rev-vdW-DF2 predicts that NH3* dissociation to NH2* + H* on F/Mo(110) with 10.7 F atoms/nm² (slab cell with a surface area of 1.12 nm²) (remark: not checked against measurements; the layer has a lower arrangement that the search missed) has a reaction energy E_rxn, non-interacting separate adsorbates of -0.46 eV.
optB88-vdW//r2SCAN+rVV10 predicts that the reaction Ru(tmm)(CO)3 → Ru(tmm)(CO)2* + CO* (Ru(tmm)(CO)3 = tricarbonyl(trimethylenemethane)ruthenium) at a full inhibitor layer of isopropanol (bound by iPrOH → C3H7O* + ½ H2; 3.8 per nm²), less one molecule per cell, on Ru(0001) (clean surface) (in-plane cell area 1.57 nm²) (remark: not checked against measurements; the inhibitors move aside, over an unknown barrier) has an energy of the adsorbed products relative to the separated reactants of -2.55 eV.